InGaZnO4 in the amorphous phase, Ga atom (with a share of the trapped electrons; neighbours O at 1.87, 1.88 and 1.98 Å; nearest metal Ga at 2.53 Å; 1.46 Å from the defect) at an O vacancy (charge 0; the missing O was bonded to 2 Ga and 1 Zn; nearest metals Ga at 1.4 Å, Ga at 1.5 Å, Zn at 2.8 Å, In at 2.9 Å and In at 3.4 Å) by LAK ΔSCF on r2SCAN geometries (remark: not checked against measurements; a learned potential made the glass; includes a lasting rearrangement of the glass) -> Ga 2p core-level binding energy shift relative to the Ga average in the defect-free film -0.49 eV
GaAs, H–H complex (H_i–H_i), charge 0, atom: Ga with 4 As at 2.44 to 2.49 Å, 2.3 Å from the defect by HSE06 ΔSCF on r2SCAN geometries (remark: such values missed their lab check, which had only other elements; one k-point can split like atoms by about 0.3 eV) -> Ga 2p XPS chemical shift relative to the defect-free host 0.00 eV
amorphous In-Ga-Zn oxide (In:Ga:Zn = 2:2:1), Ga atom (neighbours O at 1.86, 1.87 and 1.88 Å; H at 1.57 Å; nearest metal Zn at 3.14 Å; 1.57 Å from the defect) at interstitial H (charge -1; as H on metal; nearest metals Ga at 1.6 Å, Ga at 2.4 Å, Zn at 2.5 Å, Zn at 3.0 Å and In at 3.5 Å) by HSE06 ΔSCF on r2SCAN geometries (remark: not checked against measurements; a learned potential made the glass; usually not the lowest form at this charge; includes a lasting rearrangement of the glass; without the cell's charged background, about 0.2 eV higher per unit of positive charge) -> Ga 2p core-level binding energy shift relative to the Ga average in the defect-free film 0.33 eV
Ga2O3 in the amorphous phase, Ga atom (neighbours O at 1.76, 1.83, 1.86 and 1.90 Å; nearest metal Ga at 2.71 Å; 3.0 Å from the defect) at an O vacancy (charge +2; the missing O was bonded to 3 Ga; nearest metals Ga at 2.1 Å, Ga at 2.4 Å, Ga at 3.0 Å, Ga at 3.2 Å and Ga at 3.5 Å) by r2SCAN ΔSCF (remark: not checked against measurements; a learned potential made the glass; the structure isn't a minimum in HSE06; includes a lasting rearrangement of the glass; without the cell's charged background, about 0.2 eV higher per unit of positive charge) -> Ga 2p core-level binding energy shift relative to the Ga average in the defect-free film 0.40 eV
amorphous phase of In-Ga-Zn-O with 3:1:2 cation stoichiometry, Ga atom (neighbours O at 1.81, 1.87, 1.87 and 1.91 Å; nearest metal Zn at 2.99 Å), quenched, defect-free, sample ID 7 by LAK ΔSCF on r2SCAN geometries (remark: not checked against measurements; a learned potential made the glass) -> Ga 2p core-level binding energy shift relative to the Ga average in the defect-free film 0.30 eV
amorphous In-Ga oxide (In:Ga = 1:1), Ga atom (neighbours O at 1.81, 1.82, 1.87 and 1.93 Å; nearest metal Ga at 2.91 Å; 3.95 Å from the defect) at an O vacancy (charge +2; the missing O was bonded to 4 In; nearest metals In at 2.1 Å, In at 2.2 Å, In at 2.5 Å, In at 2.7 Å and Ga at 3.7 Å) by LAK ΔSCF on r2SCAN geometries (remark: not checked against measurements; a learned potential made the glass; without the cell's charged background, about 0.2 eV higher per unit of positive charge) -> Ga 2p core-level binding energy shift relative to the Ga average in the defect-free film -0.11 eV
amorphous phase of In-Ga-Zn-O with 1:1:4 cation stoichiometry, Ga atom (neighbours O at 1.83, 1.86, 1.87 and 1.90 Å; nearest metal In at 3.08 Å; 2.41 Å from the defect) at interstitial H (charge +1; as a hydroxyl; nearest metals Ga at 2.4 Å, Zn at 2.6 Å, In at 2.6 Å, Ga at 3.1 Å and Ga at 3.5 Å) by HSE06 ΔSCF on r2SCAN geometries (remark: not checked against measurements; a learned potential made the glass; without the cell's charged background, about 0.2 eV higher per unit of positive charge) -> Ga 2p core-level binding energy shift relative to the Ga average in the defect-free film 0.61 eV
fully strained Al0.25Ga0.75N on (0001) GaN, Ga atom (bonded to 4 N at 1.94 to 1.96 Å; 3.4 Å from the defect's centre; 1.6 Å into the Al0.25Ga0.75N from the interface at the Ga face (0001) of GaN) at interstitial H (charge +1; 2.7 Å into the Al0.25Ga0.75N from the interface at the Ga face (0001) of GaN) in a stack by HSE06 ΔSCF (remark: atoms' shifts narrowly missed their lab check; one small model of the interface; the alloy is an ordered stand-in; includes this model's interface dipole) -> ΔBE(Ga 2p) vs. the interior average of defect-free GaN 0.44 eV
amorphous In-Ga-Zn oxide (In:Ga:Zn = 4:2:3), Ga atom (neighbours O at 1.84, 1.85, 1.90 and 1.90 Å; nearest metal In at 3.07 Å), defect-free, quenched sample 3 by r2SCAN ΔSCF (remark: not checked against measurements; a learned potential made the glass) -> Ga 2p core-level binding energy shift relative to the Ga average in the defect-free film -0.08 eV
amorphous In-Ga oxide (In:Ga = 2:1), Ga atom (neighbours O at 1.83, 1.87 and 1.88 Å; H at 1.54 Å; nearest metal In at 3.22 Å; 1.54 Å from the defect) at interstitial H (charge -1; as H on metal; nearest metals Ga at 1.5 Å, Ga at 2.6 Å, Ga at 2.9 Å, In at 2.9 Å and In at 3.3 Å) by LAK ΔSCF on r2SCAN geometries (remark: not checked against measurements; a learned potential made the glass; usually not the lowest form at this charge; includes a lasting rearrangement of the glass; without the cell's charged background, about 0.2 eV higher per unit of positive charge) -> Ga 2p core-level binding energy shift relative to the Ga average in the defect-free film -0.68 eV
amorphous In-Ga-Zn oxide (In:Ga:Zn = 2:1:1), Ga atom (neighbours O at 1.82, 1.88 and 1.88 Å; H at 1.64 Å; nearest metal Zn at 3.06 Å; 1.64 Å from the defect) at an O vacancy holding one H (charge +1; as H on metal; the missing O was bonded to 1 In, 1 Ga and 1 Zn; nearest metals Ga at 1.7 Å, Zn at 2.1 Å, In at 2.1 Å, In at 3.6 Å and In at 3.8 Å) by r2SCAN ΔSCF (remark: not checked against measurements; a learned potential made the glass; without the cell's charged background, about 0.2 eV higher per unit of positive charge) -> Ga 2p core-level binding energy shift relative to the Ga average in the defect-free film 0.19 eV
GaN, Pt interstitial, charge +2, atom: Ga with 3 N at 1.86 to 2.08 Å and 1 Pt at 2.32 Å, 2.3 Å from the defect by PBEsol ΔSCF on r2SCAN geometries (remark: such values missed their lab check, which had only other elements) -> Ga 2p XPS chemical shift relative to the defect-free host 1.32 eV